Computed values

GaN(10-10), with one OH on each top Ga and one H on each top N, surface Ga atom (bonded to 3 N, and to Cl of the adsorbate; 1.7 Å below the adsorbate-free surface's top heavy atom) beside reacted SiMe3Cl (split into C3H10OSi (with OH from the slab, with no bond to the surface) and Cl (on Ga)), coverage 1.01 per nm² | r2SCAN+rVV10 (remark: other products may be lower) | shortest bond length Ga-N 1.93 Å | longest bond length Ga-N 1.94 Å | bond length Ga-Cl (to the adsorbate) 2.19 Å
monoclinic Ga2O3, Bi substitutional on Ga, 6-fold O-coordinated Ga site, mean distance 2.00 Å, total magnetic moment 0 μB for q = +2 and 1 μB for q = +1 | DFT-r2SCAN | mass-weighted displacement ΔQ between the charge states (+2/+1) 2.10 amu^½ Å | largest displacement of an atom between the charge states (+2/+1) 0.15 Å
amorphous indium zinc oxide with an atomic In:Zn ratio of 1:3, O atom (bonded to 1 In and 3 Zn; 3.48 Å from the defect) at interstitial H (charge +1; as a hydroxyl; nearest metals Zn at 2.4 Å, In at 2.5 Å, Zn at 2.5 Å, In at 2.6 Å and Zn at 3.0 Å) | LAK on r2SCAN geometries (remark: such values missed their lab check; a learned potential made the glass) | quadrupole coupling C_Q of ¹⁷O -1.52 MHz
amorphous In-Ga oxide (In:Ga = 2:1), Ga atom (bonded to 6 O; to 4 O without the defect; 3.72 Å from the defect) at interstitial H (charge -1; as H on metal; nearest metals In at 1.8 Å, In at 2.0 Å, Ga at 2.4 Å, Ga at 3.3 Å and Ga at 3.6 Å) | DFT-r2SCAN (remark: such values missed their lab check; a learned potential made the glass; usually not the lowest form at this charge) | quadrupole coupling C_Q of ⁷¹Ga 18.9 MHz | field-gradient asymmetry η 0.33
B on Si's site with added H near the interface of pseudomorphic Si0.75Ge0.25 on Si(001), 0.7 angstroms inside the Si0.75Ge0.25 from interface 1 | DFT-r2SCAN (remark: one site in one model; not checked against measurements) | binding energy (positive if bound) relative to interstitial H 8.3 Å into the Si0.75Ge0.25 (Fermi level at the VBM of Si0.75Ge0.25) 0.87 eV | binding energy (positive if bound) relative to interstitial H 8.3 Å into the Si0.75Ge0.25 (Fermi level at mid-gap of Si0.75Ge0.25) 0.80 eV | binding energy (positive if bound) relative to interstitial H 8.3 Å into the Si0.75Ge0.25 (Fermi level at the CBM of Si0.75Ge0.25) 0.23 eV
gas-phase proton-transfer reaction Ti(NH2)3Cl + NH3 → Ti(NH2)4 + HCl | collision-limit rate theory on ωB97M-V//ωB97X-D3(BJ) (remark: this method missed its lab check on rates; no saddle was found, and the real rate may be far lower) | log10 of an upper bound on the reaction probability per collision (100 °C, high-pressure limit) -13.8 | log10 of an upper bound on the reaction probability per collision (200 °C, high-pressure limit) -10.8 | log10 of an upper bound on the reaction probability per collision (300 °C, high-pressure limit) -8.9 | log10 of an upper bound on the reaction probability per collision (400 °C, high-pressure limit) -7.5
O diffusion along the Σ3(111)[1-10] symmetric tilt GB in bcc Mo | DFT-r2SCAN (remark: this method missed its lab check; the path in the bulk is nearly flat, and its top is unsure) | activation energy in the easiest direction minus the bulk's 1.62 eV | activation energy in the easiest direction minus the bulk's, plus the segregation energy -1.05 eV
the gas-phase ligand exchange Al(C2H5)3 + SiCl(CH3)3 → Al(C2H5)2Cl + Si(CH2CH3)(CH3)3 | ωB97X-D3(BJ) | activation entropy at 298 K and 1 bar (from separated reactants, singlet path) -201.9 J/(mol K) | zero-point contribution to the activation enthalpy (from separated reactants, singlet path) 9.8 kJ/mol
TaN (P-6m2, no. 187), P diffusing interstitially, P on the N site with that atom kicked out in the ground state, at the highest saddle point for 3D diffusion, where P has 2 N and 3 Ta neighbors | DFT-r2SCAN (remark: rough, from a coarse k-mesh) | relaxation volume 23.4 Å³
the reactant complex of the gas-phase protolysis Ta(CH3O)5 + N2H4 → Ta(NH2NH)(CH3O)4 + CH3OH, singlet | ωB97X-D3(BJ) | entropy at 298 K and 1 bar relative to the separated reactants -163.6 J/(mol K) | total Hirshfeld charge on the first reactant's atoms -0.20 e
atomic H adsorbed on Al-terminated θ-CuAl2(001) precovered with 16.4 H per nm², lateral cell area: 1.46 nm² | rev-vdW-DF2 (remark: the surface itself rearranges; the search may have missed a lower arrangement of the layer; may include a further rebuilding of the surface) | shortest bond from adsorbate H to surface Al 1.60 Å
amorphous Ga-Zn oxide (Ga:Zn = 1:1), Zn atom (bonded to 4 O at 1.90 to 2.16 Å), defect-free, quenched sample 5 | HSE06 on r2SCAN geometries (remark: such values missed their lab check; a learned potential made the glass) | quadrupole coupling C_Q of ⁶⁷Zn 30.8 MHz
α-cristobalite SiO2(101) with 4.9 Q3 silanols (single Si-OH) per nm², reaction O-Hf(C5H5)2Me* + H2O → O-Hf(C5H5)2(OH)* + CH4 (co-reactant's ligand exchange; following O-H* + HfCp2Me2 → O-Hf(C5H5)2Me* + CH4; the grafted Hf is bonded to one O of the surface), lateral cell area of 1.63 nm² | transition-state theory on HSE06-D3(BJ)//r2SCAN+rVV10 (remark: r2SCAN+rVV10 missed its lab check on barriers; the saddle may be that of another motion) | log10 of the rate constant of crossing the barrier in s⁻¹ (from the adsorbed state, 300 °C) 3.4 | log10 of the rate constant of crossing the barrier in s⁻¹ (from the adsorbed state, 400 °C) 4.8
γ-InSe (R3m, no. 160), C in an interstitial position | DFT-HSE06 (remark: a lower state may be missing; a charge may not be stable; this method missed its lab check) | highest stable charge 1 e
NH on Ru/Si-terminated RuSi(110) (CsCl type) with 14.4 Si/nm² precoverage, lateral cell area: 0.97 nm² | rev-vdW-DF2 | shortest bond from adsorbate N to surface Si 1.75 Å | N-H bond length within the adsorbate 1.02 Å
clean W(110) surface, surface W atom (bonded to H and 10 W, and to Si of the adsorbate; level with the adsorbate-free surface's top heavy atom; one of 2 alike) beside intact adsorbed SiH2Cl2, coverage 0.88 × 10¹⁴ cm⁻² | r2SCAN+rVV10 (remark: at best metastable, as a reacted form is lower) | bond length W-H 1.82 Å | shortest bond length W-W 2.72 Å | longest bond length W-W 3.22 Å | bond length W-Si (to the adsorbate) 2.50 Å
HfO2 (Pca21), C on O's site, on the O site with 3 Hf neighbours at a mean 2.10 Å, net spin 1 μB at charge +1 and 0 μB at charge 0, in a metastable form at charge +1 | DFT-r2SCAN (remark: such values missed their lab check) | relaxation energy (charge +1, from the geometry of charge 0) 1.12 eV | Huang Rhys factor (charge +1, from the geometry of charge 0) 32 | effective phonon energy (charge +1, along the +1/0 configuration coordinate) 29 meV | relaxation energy (charge 0, from the geometry of charge +1) 1.06 eV | Huang Rhys factor (charge 0, from the geometry of charge +1) 32 | effective phonon energy (charge 0, along the +1/0 configuration coordinate) 27 meV
a-InGaZnO4 (low density, 5.24 g/cc), O atom (of a hydroxyl; neighbours Zn at 1.97 Å (which has 4 O), In at 2.12 Å (4 O), In at 2.49 Å (6 O); H at 0.975 Å; 0.97 Å from the defect) at interstitial H (charge +1; as a hydroxyl; nearest metals Zn at 2.4 Å, In at 2.6 Å, In at 2.9 Å, In at 3.1 Å and Ga at 3.2 Å), 1 eV broadening applied, energy calibrant: measured ZnO peak | LAK with a full core hole on r2SCAN geometries (remark: not checked against measurements; a learned potential made the glass) | peak cross-section of the O K-edge absorption (1st of 2 peaks) 1.31 Mb | peak cross-section of the O K-edge absorption (2nd of 2 peaks) 0.58 Mb
initially bare ZrN(100), after adsorbing 14.3 H per nm², 0.84 nm² cell | rev-vdW-DF2//r2SCAN+rVV10 (remark: a rebuilt layer, which a real surface needn't reach) | work function 4.00 eV | change in work function from the unmodified surface 1.28 eV
gas-phase ligand exchange Sn(N(CH3)2)4 + Zn(C2H5)2 → Sn(N(CH3)2)3(C2H5) + Zn(N(CH3)2)(C2H5) | ωB97M-V//ωB97X-D3(BJ) | Eckart tunneling factor at the highest transition state (100 °C) 1 | Eckart tunneling factor at the highest transition state (200 °C) 1 | Eckart tunneling factor at the highest transition state (300 °C) 1 | Eckart tunneling factor at the highest transition state (400 °C) 1
Al substituting for Si at the (101) twin boundary in MnP-type NiSi, 0.99 solute atoms per nm² | PBEsol + Landauer transport (remark: the same calculation in r2SCAN missed its lab check on pure metals' clean boundaries; a lower structure may exist; may not be converged) | specific resistance added to the clean boundary's 0.19 fΩ m² | specific resistance 1.80 fΩ m² | mean electron reflection probability 53.2 % | Landauer conductance per area 0.2958 ×10¹⁵ S/m²
cassiterite (SnO2), N–Sb defect pair (N_O–Sb_Sn), charge +1, spin 1/2, about Cs symmetry, nucleus: Sn with 5 O at 2.02 to 2.07 Å and 1 N at 2.14 Å, 2.14 Å from the atom with the most spin | DD-PBE0 on HSE06 geometries (remark: the isotropic part lacks core polarization) | isotropic ¹¹⁹Sn hyperfine coupling a 235 MHz | axial ¹¹⁹Sn hyperfine coupling b (A∥ = a + 2b) 8.26 MHz
amorphous indium gallium oxide with an atomic In:Ga ratio of 1:1, O atom (bonded to 2 In and 1 Ga; 2.88 Å from the defect) at an O vacancy (charge 0; the missing O was bonded to 1 In and 2 Ga; nearest metals Ga at 1.4 Å, In at 1.9 Å, Ga at 2.2 Å, In at 3.6 Å and Ga at 3.7 Å) | DFT-r2SCAN (remark: not checked against measurements; a learned potential made the glass; with the core hole its sign may differ) | initial-state O 1s binding-energy shift (relative to its element's mean in the defect-free film) -0.40 eV | initial-state O 1s binding-energy shift (relative to the same atom without the defect) 0.08 eV
neutral Si–N hydrolysis of Si(NH2)3-NH2 (Si3N4 cluster model) in water, 6 additional explicit water molecules, pure water, associative mechanism | PBE0-D3(BJ)/SMD//B3LYP-D4 (remark: this method missed its lab check) | Gibbs energy of the reactant complex relative to the separated reactants (25 °C) -3.0 kJ/mol | Gibbs energy of the first transition state relative to the separated reactants (Si-O forms, 25 °C) 62.0 kJ/mol | Gibbs energy of the first intermediate relative to the separated reactants (adduct, 25 °C) -12.8 kJ/mol | Gibbs energy of the second intermediate relative to the separated reactants (adduct, 25 °C) -18.7 kJ/mol | Gibbs energy of the second transition state relative to the separated reactants (Si-N breaks, 25 °C) -11.9 kJ/mol | Gibbs energy of the product complex relative to the separated reactants (25 °C) -75.7 kJ/mol
Si2N2O, struck N lattice atom, Si2N2O-type structure (a > b > c), 3 Si neighbours, 200 atoms, 0 K, knock-on launched ≈3° from one of its bond directions, towards that neighbour, 3° off the nearest bonded-neighbour direction, 167° to the c axis, 0.1 Å impact parameter with the Si atom 1.7 Å ahead, single 74 eV recoil | r2SCAN molecular dynamics | potential energy over the perfect crystal's (at 26.08 fs) 29.72 eV | potential energy over the perfect crystal's (at 38.86 fs) 35.43 eV | potential energy over the perfect crystal's (at 58.28 fs) 46.12 eV | potential energy over the perfect crystal's (at 88.49 fs) 48.41 eV | potential energy over the perfect crystal's (at 130.7 fs) 41.46 eV | potential energy over the perfect crystal's (at 195.63 fs) 37.23 eV
amorphous indium zinc oxide with an atomic In:Zn ratio of 1:5, Zn atom (bonded to 4 O; 2.89 Å from the defect) at interstitial H (charge +1; as a hydroxyl; nearest metals In at 2.5 Å, Zn at 2.5 Å, Zn at 2.6 Å, Zn at 2.8 Å and Zn at 2.8 Å) | LAK on r2SCAN geometries (remark: such values missed their lab check; a learned potential made the glass; includes a lasting rearrangement of the glass) | quadrupole coupling C_Q of ⁶⁷Zn 12.1 MHz
reaction AlH3(N(CH3)3)* → AlH2(N(CH3)3)* + H* on Al-terminated RuAl(100) precovered with 5.6 Cl per nm², lateral cell area: 1.07 nm² | r2SCAN+rVV10//rev-vdW-DF2 (remark: the same calculation in rev-vdW-DF2 missed its lab check on clean surfaces' barriers; the search may have missed a lower arrangement of the layer; any barrier to entering the layer is left out) | energy of the transition state relative to the gas-phase reactant -3.08 eV
2H-AlN, Ge–H defect pair (Ge_Al–H_i), charge 0, Cs symmetry, atom: the defect's H, with 1 Ge and 2 Al as neighbours | DFT-r2SCAN | on-site force constant (stiffest axis, with all other atoms held) 10.8 eV/Å² | on-site force constant (middle axis, with all other atoms held) 9.39 eV/Å² | on-site force constant (softest axis, with all other atoms held) 6.71 eV/Å² | harmonic zero-point energy with H less that with D 84 meV
amorphous In-Ga-Zn oxide (In:Ga:Zn = 2:3:1), O atom (bonded to 1 In, 1 Ga and 1 Zn; 3.02 Å from the defect) at an O vacancy (charge +2; the missing O was bonded to 2 In, 1 Ga and 1 Zn; nearest metals In at 2.3 Å, Zn at 2.3 Å, In at 2.9 Å, Ga at 2.9 Å and Ga at 3.4 Å) | LAK on r2SCAN geometries (remark: such values missed their lab check; a learned potential made the glass) | quadrupole coupling C_Q of ¹⁷O 4.09 MHz
hexagonal La2O3 (P-3m1), N on O's site next to Si on La's site, charge +1, spin 1/2, on the O site with 6 La at a mean 2.73 Å, about Cs symmetry, nucleus: Si with 4 O at 1.65 to 1.68 Å, part of the defect, 3.62 Å from the atom with the most spin | DFT-HSE06 (remark: this charge is never the stable one; the isotropic part lacks core polarization) | isotropic ²⁹Si hyperfine coupling a 0.86 MHz | axial ²⁹Si hyperfine coupling b (A∥ = a + 2b) -0.36 MHz
gas-phase proton-transfer reaction MoCl2F3 + HF → MoClF4 + HCl | PBE0-D3(BJ)//ωB97X-D3(BJ) (remark: the same calculation in ωB97M-V missed its lab check on transition metals' reaction enthalpies) | reaction enthalpy at 298 K -1.0 kJ/mol
amorphous In-Ga-Zn oxide (In:Ga:Zn = 2:1:3), O atom (bonded to 1 Ga and 3 Zn; 3.50 Å from the defect) at interstitial H (charge -1; as a hydroxyl; nearest metals Zn at 2.2 Å, In at 2.4 Å, In at 2.6 Å, Zn at 2.7 Å and Zn at 2.8 Å) | DFT-r2SCAN (remark: not checked against measurements; a learned potential made the glass; it may ionize in a larger cell; metals trap two of the electrons, and in HSE06 such forms are almost never as stable as charge +1; without the cell's charged background, about 0.2 eV higher per unit of positive charge; with the core hole its sign may differ) | initial-state O 1s binding-energy shift (relative to its element's mean in the defect-free film) -0.17 eV | initial-state O 1s binding-energy shift (relative to the same atom without the defect) -0.04 eV